DFT results

gaseous TiMeCl2⁻, anion of: dichloro(methyl)titanium | ωB97M-V//ωB97X-D3(BJ) | GS spin multiplicity: 3
gas-phase reaction Ti(SiMe3)Cl3 → TiCl3 + SiMe3 | ωB97M(2)//PBE0-D3(BJ) (remark: not checked against measurements) | bond dissociation enthalpy at 298 K: 192.4 kJ/mol
Y-substituted wurtzite GaN (41.7% cation-site substitution), σ = 0, Ga28Y20N48 SQS (one configuration), homogeneous P reversal, wurtzite → h-BN-like → inverted wurtzite | HSE06 on r²SCAN+rVV10 geometries (remark: not checked against measurements) | polarisation switching barrier: 182.3 meV per formula unit
amorphous 1:1:4 indium-gallium-zinc oxide, Zn atom (bonded to 4 O; 3.13 Å from the defect) at interstitial H (charge -1; as a hydroxyl; nearest metals In at 2.5 Å, Zn at 2.7 Å, Zn at 2.7 Å, Zn at 2.7 Å and Zn at 2.7 Å) | r2SCAN (remark: not checked against measurements; a learned potential made the glass; metals trap two of the electrons, and in HSE06 such forms are almost never as stable as charge +1; includes a lasting rearrangement of the glass; without the cell's charged background, about 0.2 eV higher per unit of positive charge; with the core hole its sign may differ) | initial-state chemical shift of the Zn 1s binding energy from its mean in the defect-free film: -0.05 eV | change in the atom's initial-state Zn 1s binding energy on introducing the defect: -0.27 eV
gas-phase ligand-exchange reaction TiF4 + SiH(CH3)3 → TiHF3 + SiF(CH3)3 | transition-state theory with Eckart tunneling on CCSD(T)//ωB97X-D3(BJ) (remark: not checked against measurements; its basis overbinds saddles with such heavy atoms, so the barrier is probably too low) | log10 rate constant (cm3 molecule-1 s-1, 100 °C, high-P limit): -26.5 | log10 rate constant (cm3 molecule-1 s-1, 200 °C, high-P limit): -23.9 | log10 rate constant (cm3 molecule-1 s-1, 300 °C, high-P limit): -22.1 | log10 rate constant (cm3 molecule-1 s-1, 400 °C, high-P limit): -20.9
zinc-blende SiC, C-site W, 1×10²⁰ cm⁻³ defects in the +4 charge state, W displaced on relaxation into an interstitial–vacancy-like pair, without phonon–carrier scattering | HSE06 (partly with r²SCAN force constants) + T-matrix and Boltzmann transport (remark: the same calculation in r2SCAN missed its lab check on dopants that give free carriers; may not be converged in the phonon mesh) | κ_lat at 300 K with the defects modeled as pure mass disorder: 171 W m⁻¹ K⁻¹
adsorbed-state conversion of Ti(NH3)Br3 into Ti(HBr)(NH2)Br2 on (100)-oriented TiN with nitrogen/titanium surface termination | RPBE//rev-vdW-DF2 (remark: further bonds break past the saddle) | activation barrier relative to the adsorbed reactant: 1.59 eV
bare Cu(111), ordered monolayer of the thiol C12H10S (R-SH → RS* + ½ H2, R = biphenyl-4-yl), 5.21 molecules per nm², 2 per cell | rev-vdW-DF2 (remark: not checked against measurements) | work function of the bare surface: 5.08 eV
(0001)-oriented beta-Si3N4 with surface concentrations of 6.0 NH2/nm2 and 6.0 NH/nm2, reaction N-SiH3* + N → N-SiH2* + NH (hydrogen abstraction by a radical; following N-H* + SiH3(NiPr2) → N-SiH3* + HNiPr2; the grafted Si is bonded to one NH of the surface), 1.50 nm² supercell | transition-state theory on HSE06-D3(BJ)//r²SCAN+rVV10 (remark: not checked against measurements) | log10(r/s⁻¹) per free site from the gas at 1 Torr and 100 °C: 1.7 | log10(r/s⁻¹) per free site from the gas at 1 Torr and 200 °C: 2.3 | log10(r/s⁻¹) per free site from the gas at 1 Torr and 300 °C: 2.8 | log10(r/s⁻¹) per free site from the gas at 1 Torr and 400 °C: 3.2
Hf0.5Zr0.5O2 (polar orthorhombic Pca2₁) doped with Sc on 12.5% of the cation sublattice and charge-balanced by vacancies on 3.12% of O sites, one Hf14Zr14Sc4O62 quasi-random supercell as a single-domain (001) film, equibiaxial strain of -2%, Voigt axes set with 1 on the long axis and 3 on the polarization vector counted from the fluorite structure | r2SCAN (remark: not checked against measurements; the polar phase is strongly distorted) | piezoelectric stress coefficient e31: 2.04 C/m² | piezoelectric stress coefficient e32: -1.48 C/m² | piezoelectric stress coefficient e15: 0.48 C/m² | piezoelectric stress coefficient e24: 1.11 C/m²
mono-Cl-terminated Si(100)-(2×1) (one Cl bonded to each dimer atom), etch step (*Si)2(*SiCl)SiCl + HCl(g) → (*Si)2SiCl2 + *SiHCl (HCl breaking the Si-Si dimer bond), 1.18 nm² surface cell | transition-state theory on rev-vdW-DF2//r²SCAN+rVV10 (remark: r2SCAN+rVV10 missed its lab check on barriers; a lower path may exist) | log10(rate/s⁻¹) per free site, from the gas at 1 Torr and 25 °C: -21.5 | log10(rate/s⁻¹) per free site, from the gas at 1 Torr and 250 °C: -11.2 | log10(rate/s⁻¹) per free site, from the gas at 1 Torr and 600 °C: -5.5 | base-10 logarithm of the forward rate constant in s⁻¹ at 25 °C, with the adsorbed state as the initial state: -15.1
wurtzite ZnO, Zn-site Pt, charge +1, spin 1/2, about Cs symmetry, nucleus: Pt with 5 O at 2.03 to 2.21 Å, part of the defect and with the most spin | r²SCAN on HSE06 geometries (remark: transition-metal guests' couplings missed their lab check; much of the isotropic part may be the PAW potential's error; the orbital term is left out, and may be large; in a test radical the isotropic part was over 25% off the all-electron value) | isotropic ¹⁹⁵Pt hyperfine coupling constant A_iso: 1656 MHz
amorphous Ta2O5 with 4.7 OH per nm², H2 adsorbed on a full inhibitor layer of trimethoxy(propyl)silane (bound by Si(nPr)(OMe)3 + H* → SiC5H13O2* + CH4O; 1.6 per nm²), 1.27 nm² cell | r²SCAN+rVV10 (remark: this method missed its lab check on layers' densities and losses; one patch of a glass that a learned potential made; the slab has a lower form) | adsorption energy of the intact molecule, negative when bound: -0.06 eV
Si-doped antipolar orthorhombic Pbca Hf0.5Zr0.5O2 with 6.25% of the cation sites occupied by Si, Hf15Zr15Si2O64 SQS supercell, one configuration, matched to the polar phase's (111) plane at -3% biaxial strain, own lowest-energy orientation | LDA (remark: not checked against measurements) | shortest axis of the pseudocubic unit cell: 4.902 Å | intermediate pseudocubic lattice constant: 4.951 Å | length of the longest pseudocubic cell edge: 5.123 Å
the reaction Ru(cyclo[CH2CHCHCHCHCH])(cymene)* → Ru(cymene)* + cyclo[CH2CHCHCHCHCH]* on Ru(0001), cymene: p-cymene | RPBE//rev-vdW-DF2 (remark: this method puts whole depositions too far uphill) | reaction energy relative to isolated adsorbed species, without coadsorbate interactions: -1.90 eV
HfO2 (polar orthorhombic Pca2₁) doped with Y on 6.25% of the cation sublattice and charge-balanced by vacancies on 1.56% of O sites, (111) growth plane, -1% biaxial strain, disorder represented by a single quasi-random Hf30Y2O63 supercell | r²SCAN+rVV10 | mean Born dynamical charge of Y: 3.97 e | mean Born dynamical charge of Hf: 5.17 e | mean Born dynamical charge of O: -2.59 e
W in Im-3m, #229, isolated 0.48 nm thick (100) slab, conduction along [001] at 300 K, 3 atomic planes thick | r2SCAN (remark: not checked against measurements; magnetic here, unlike the bulk, perhaps spuriously; functionals differ widely on its moments) | width-normalized ballistic conductance at ΔEF = -0.2 eV: 9.61 G₀/nm | width-normalized ballistic conductance at ΔEF = -0.1 eV: 8.74 G₀/nm | width-normalized ballistic conductance at ΔEF = +0.1 eV: 7.85 G₀/nm | width-normalized ballistic conductance at ΔEF = +0.2 eV: 7.97 G₀/nm
acidic hydrolysis of Si(OCH3)2(CH2CH2CH3)-OCH3 at the Si-O bond by H3O⁺ in aqueous solution, 3 added explicit waters, c(etchant) = 1 mol/L, along the associative path | B3LYP-D4/C-PCM (remark: this method missed its lab check; probably too high, as the hydronium must stay beside the bond) | Gibbs free energy increase at 25 °C between the two points that define the ωB97M-V barrier: 85.7 kJ/mol
aqueous conversion of [MoO3(C6H4O2)]²⁻ (distorted trigonal bipyramidal, singlet, ligand bound by 2 phenolic O) to [MoO3(C6H4O2)(H2O)]²⁻ (octahedral, singlet, ligand bound by 2 phenolic O), balanced by liquid water; ligand, in any protonation state: catecholate | ωB97M-V/SMD//B3LYP-D4 with no outer waters (remark: not checked against measurements) | ΔG⦵ at 25 °C: 10.5 kJ/mol
wurtzite GaN in P63mc, Ge on Ga's site next to P on N's site, charge +1 | r2SCAN (remark: such values missed their lab check) | initial-state EB(defective) − EB(pristine) for N 1s, averaged over 3 atoms 2.4 Å from the defect center: 0.95 eV
amorphous 5:1:6 indium-gallium-zinc oxide, O atom (bonded to 1 In and 2 Zn; 2.80 Å from the defect) at an O vacancy holding one H (charge +1; as H on metal; the missing O was bonded to 2 In and 2 Zn; nearest metals Zn at 1.9 Å, In at 2.0 Å, In at 2.2 Å, Zn at 2.4 Å and Zn at 3.0 Å) | r2SCAN (remark: not checked against measurements; a learned potential made the glass; without the cell's charged background, about 0.2 eV higher per unit of positive charge; with the core hole its sign may differ) | initial-state chemical shift of the O 1s binding energy from its mean in the defect-free film: 0.34 eV | change in the atom's initial-state O 1s binding energy on introducing the defect: 0.10 eV
third intermediate in the aqueous cleavage of the Si-O bond of Si(OSiH3)2Cl-OSiH3 (a cluster model of SiO2) by water, 3 further explicit waters, in pure water, associative path; at this point: adduct | ωB97M-V/SMD//B3LYP-D4 | Wiberg bond index of the Si–O bond to the leaving group: 0.41 | IAO partial charge of the central Si: 1.78 e | IAO charge q(O) of the leaving atom: -0.85 e
elementary step MoO2F* + * → MoO2* + F* on Mo(111) | rev-vdW-DF2 (remark: this method missed its lab check; the saddle has no imaginary mode on a rigid slab) | activation barrier relative to the adsorbed reactant: 0.29 eV
polar orthorhombic (Pca21) ZrO2 with Sc on 12.5% of the cation sites and compensating vacancies on 3.12% of the O sites, stress-free, one quasi-random Zr28Sc4O62 cell, uniform polarization reversal through the tetragonal structure | HSE06 on r²SCAN+rVV10 geometries (remark: not checked against measurements; the polar phase is strongly distorted; the path passes a structure below both polar states) | polarisation switching barrier: 11.6 meV per formula unit
Sc substituting for Al at the 180° domain wall on (10-10) in wurtzite AlN, zigzag IDB* wall, defect charge q = 0, A_wall = 185 Å² per defect | r²SCAN+rVV10 (remark: not checked against measurements) | energy of attraction between the defect and the domain wall (negative if they repel): 0.087 eV | absolute energy difference between the two domains: 0.000 eV
polar o-phase (Pca21) ZrO2(001) with NiAl(110) top and bottom contacts shorted together, 8 cation planes thick, CsCl-type NiAl strained to fit the film, abrupt single-domain model, polarization counted from cubic fluorite, at the interface that the polarization points away from | r²SCAN+rVV10 (remark: not checked against measurements; the electrode is strained by up to 7.8%; an electrode reconstructed) | area-normalised count of contacts from film zirconium to electrode nickel: 1.3 per nm² | minimum Zr(film)–Ni(electrode) interatomic distance d_min: 3.34 Å | average length of interfacial contacts between Zr atoms of the film and Ni atoms of the electrode: 3.34 Å
Ni(CH3CH(CH3)NC(CH2)NCH(CH3)CH3)(iPr-amd) adsorbed on Si-terminated NiSi2(111), iPr-amd: N,N'-diisopropylacetamidinate | rev-vdW-DF2 | largest Ni-N bond length inside the adsorbate: 2.10 Å
reaction CH4* → CH3* + H* on Al/Ni-terminated NiAl(110) precovered with 5.3 CH3 per nm², surface cell area 0.94 nm² | rev-vdW-DF2 (remark: not checked against measurements) | reaction energy relative to isolated adsorbed species, without coadsorbate interactions: 0.54 eV
adsorbed AlCl on Co(0001) | RPBE//rev-vdW-DF2 (remark: the same calculation in rev-vdW-DF2 missed its lab check on binding energies) | ΔG of adsorption at 200 °C and a pressure of 10 Pa, harmonic adsorbate model: -1.10 eV | ΔG of adsorption at 300 °C and a pressure of 10 Pa, harmonic adsorbate model: -0.87 eV | ΔG of adsorption at 400 °C and a pressure of 10 Pa, harmonic adsorbate model: -0.65 eV
adsorbed layer of CHC on Al-terminated Al3Ti(110), surface cell area 1.4 nm² | rev-vdW-DF2 (remark: not checked against measurements; the surface itself rearranges; may be far too high, as forms that rebuild the surface were set aside) | average formation energy per adsorbate with respect to CH4 and H2 gases, 8.6 adsorbates/nm²: 3.17 eV | average formation energy per adsorbate with respect to CH4 and H2 gases, 11.4 adsorbates/nm²: 3.35 eV
layered hexagonal (held flat) GaN with In on 33.3% of the cation sites, clamped to the wurtzite phase's (0001) plane at -3% biaxial strain, one quasi-random Ga32In16N48 cell | r²SCAN+rVV10 | Bader charge of Ga (average): 1.61 e | Bader charge of In (average): 1.60 e | Bader charge of N (average): -1.61 e
amorphous MoO3 surface bearing 4.1 OH groups per square nanometer, a model of the native oxide on Mo metal, reaction O-H* + Ru(dmbd)(CO)3 → O-Ru(CO)3(dmbd·H)* (Ru(dmbd)(CO)3 = tricarbonyl(2,3-dimethylbutadiene)ruthenium), 1.46 nm² supercell | HSE06-D3(BJ)//r²SCAN+rVV10 (remark: r2SCAN+rVV10 missed its lab check on barriers; a lower path may exist; a structure isn't fully relaxed; an electron probably moves on adsorption; its electronic state is in doubt; one patch of a glass that a learned potential made; the path was followed in a higher electronic state) | activation energy from the adsorbed state: 0.58 eV